crystal, space group, case, theory, computed Eg [eV], measured
SiPdGe, No. 189, -, hybrid DFT (HSE06), 0.0, -
magnesium zirconate, No. 148, -, hybrid DFT (HSE06), 6.2, -
ordered Sn0.25Ge0.75O, No. 1, -, r2SCAN+rVV10, 2.0, -
Sr2GeO4, Ama2, -2% biaxial strain in the (010) plane, hybrid DFT (HSE06), 4.9, -
MgCu2GeSe4, No. 121, -1.5% uniaxial deformation along [001], revPBE0, 1.9, -
zinc selenide, -, -, PBE0-1/3, 3.7, "band gap = 2.67 eV (cubic, 300 K)"
cherepanovite (rhodium monoarsenide), -, -, PBEsol+DMFT, 0.0, "band gap = 0 eV (B31, a metal, no gap)"
BaSr5Ga6, No. 8, -, hybrid DFT (HSE06), 0.0, -